DFT results

Calculations on CoWAs2 [P63/mmc] with MACE-MPA-0 (machine-learned potential) yield a bulk modulus of 169 GPa.